compound  symmetry  system  functional  remark  result
α-quartz SiO2  P3221  P–As complex (P_Si–As_Si), charge -1, spin 1/2, about C1 symmetry, nucleus: Si with 4 O at 1.59 to 1.63 Å, 3.11 Å from the atom with the most spin  DD-PBE0 on HSE06 geometries  this charge is never the stable one  net spin on the atom (in its Voronoi cell) 0.004 electrons
monoclinic Ga1 In1 O4 Zn1  P2/m  substitutional S on the O site (S_O), Ga and Zn ordered in rows, charge +3, spin 1/2, on the O site with 3 In and 1 Zn at a mean 2.12 Å, about C1 symmetry  DD-PBE0 on HSE06 geometries  this charge is never the stable one  net spin on all the Ga atoms 0.00 electrons; net spin on all the In atoms 0.01 electrons; net spin on all the O atoms 0.46 electrons; net spin on all the S atoms 0.48 electrons; net spin on all the Zn atoms 0.04 electrons